r²SCAN predicts that Sn3Si7 (space group I-4m2, #119) (-0.5% biaxial strain parallel to (001)) has a lattice constant a of 4.040 Å, a lattice constant c of 29.25 Å, a density of 3.845 g/cm³, a mean distance to the nearest neighbour of 2.465 Å, a shortest distance from Si to its first shell of neighbours of 2.399 Å and a longest distance from Si to its first shell of neighbours of 2.557 Å. r²SCAN predicts that CdGeN2 (space group I-42d, #122) has a lattice constant a of 4.933 Å, a lattice constant c of 8.638 Å, a density of 6.734 g/cm³, a mean distance to the nearest neighbour of 1.968 Å, a shortest distance from N to its first shell of neighbours of 1.866 Å and a longest distance from N to its first shell of neighbours of 1.866 Å. r²SCAN predicts that LaO2 (space group P-1) has a lattice constant a of 3.950 Å, a lattice constant b of 6.022 Å, a lattice constant c of 6.982 Å, a density of 5.827 g/cm³ and a mean distance to the nearest neighbour of 2.157 Å. r²SCAN predicts that Y3ScO6 (space group R-3, #148) has a lattice constant a of 9.444 Å, a lattice constant c of 10.96 Å, a density of 4.800 g/cm³, a mean distance to the nearest neighbour of 2.151 Å, a shortest distance from Sc to its first shell of neighbours of 2.102 Å and a longest distance from Sc to its first shell of neighbours of 2.140 Å. r²SCAN predicts that Sr3AsBr3 (space group Pm-3m, #221) has a lattice constant a of 6.257 Å, a density of 3.915 g/cm³ and a mean distance to the nearest neighbour of 3.128 Å. r²SCAN predicts that GaAl3P3Sb (space group P3m1, #156) has a lattice constant a of 3.974 Å, a lattice constant c of 13.16 Å, a density of 3.369 g/cm³ and a mean distance to the nearest neighbour of 2.406 Å. r²SCAN gives GaAl2P3 (space group C222, #21) a lattice constant a of 5.466 Å, a lattice constant b of 16.40 Å, a lattice constant c of 5.466 Å, a density of 2.936 g/cm³ and a mean distance to the nearest neighbour of 2.366 Å. r²SCAN predicts that As4SiS8 (space group F-43m, #216) (at p = 1 GPa) has a lattice constant a of 10.42 Å, a density of 3.430 g/cm³, a mean distance to the nearest neighbour of 2.306 Å, a shortest distance from S to its first shell of neighbours of 2.128 Å, a longest distance from S to its first shell of neighbours of 2.417 Å and a change in volume of -2.099 %. r²SCAN predicts that La3GeSe2 (space group C2/m, #12) has a lattice constant a of 7.558 Å, a lattice constant b of 13.12 Å, a lattice constant c of 4.383 Å, a density of 6.072 g/cm³, a mean distance to the nearest neighbour of 3.062 Å and a mean distance from Se to its 6 nearest neighbours of 3.108 Å. Experimentally, unstrained PdSe2 (distorted pyrite-type orthorhombic, Pbca) has a density of 6.77 g/cm³. r²SCAN predicts that 1T-PdSe2 (under uniaxial strain of -1% in the [0001] direction) has a lattice constant a of 3.764 Å, a lattice constant c of 4.979 Å, a density of 7.183 g/cm³, a mean distance to the nearest neighbour of 2.528 Å, a shortest distance from Pd to its first shell of neighbours of 2.528 Å and a longest distance from Pd to its first shell of neighbours of 2.528 Å. r²SCAN predicts that BaSrF2 (space group C2/m, #12) has a lattice constant a of 7.716 Å, a lattice constant b of 4.448 Å, a lattice constant c of 7.103 Å, a density of 3.845 g/cm³, a mean distance to the nearest neighbour of 2.502 Å and a mean distance from Sr to its 2 nearest neighbours of 2.431 Å. r²SCAN predicts that Ba2AgCuTe2F2 (space group P-4m2) (at 2 GPa) has a lattice constant a of 4.467 Å, a lattice constant c of 9.299 Å, a density of 6.617 g/cm³, a mean distance to the nearest neighbour of 2.708 Å, a shortest distance from Cu to its first shell of neighbours of 2.772 Å and a longest distance from Cu to its first shell of neighbours of 2.772 Å. r²SCAN gives Cs2SnBrCl3I2 (space group Fmm2, #42) (+3% biaxial strain parallel to (100)) a lattice constant a of 10.12 Å, a lattice constant b of 11.63 Å, a lattice constant c of 11.77 Å, a density of 3.953 g/cm³, a mean distance to the nearest neighbour of 2.887 Å and a shortest distance from Cs to its first shell of neighbours of 3.868 Å. r²SCAN gives In5Ga2Sb3As4 (space group R3m, #160) (under uniaxial strain of -3.6% in the [0001] direction) a lattice constant a of 4.412 Å, a lattice constant c of 72.45 Å, a density of 5.623 g/cm³, a mean distance to the nearest neighbour of 2.609 Å, a shortest distance from In to its first shell of neighbours of 2.597 Å and a longest distance from In to its first shell of neighbours of 2.779 Å. r²SCAN gives La4Ag3Zn (space group P4/mmm, #123) (at p = 2 GPa) a lattice constant a of 3.768 Å, a lattice constant c of 14.92 Å, a density of 7.404 g/cm³, a mean distance to the nearest neighbour of 3.239 Å, a shortest distance from La to its first shell of neighbours of 3.200 Å and a longest distance from La to its first shell of neighbours of 3.797 Å. r²SCAN gives Mg3Zn3S2Te4 (space group Cm, #8) a lattice constant a of 18.48 Å, a lattice constant b of 4.267 Å, a lattice constant c of 8.595 Å, a density of 4.254 g/cm³, a mean distance to the nearest neighbour of 2.519 Å and a β of the conventional cell of 103.7 °.